First-principles data

Formula, Functional, Remark, Thermodynamic threshold energy at 0 K [eV]
gas-phase DI channel e⁻ + FeBr(CO)2 → 2e⁻ + Fe(CO)2⁺ + Br, B2GP-PLYP-D3(BJ)//ωB97X-D3(BJ), not checked against measurements; a ground state's spin is unsure; spin-contaminated, 9.79